Simulation summary

Zr4InN2 (space group Cmcm), Zn substituting for In, 1 in 4 / HSE / energy of substitution: -0.23 eV
cubic AgCoMo$_{6}$ (space group #200), In replacing Ag, 1 in 4 / PET-OMat-S (machine-learned potential) / energy of substitution: -0.57 eV
cubic IrSiSr (space group #198), Ge replacing Si, 1 in 8 / r2SCAN+D3(BJ)-ATM / energy of substitution: 0.36 eV
orthorhombic Nb$_{5}$Si$_{3}$ (space group #69), Pd replacing Si (9-fold site), 1 in 12 / r²SCAN (remark: doubtful) / energy of substitution: 1.97 eV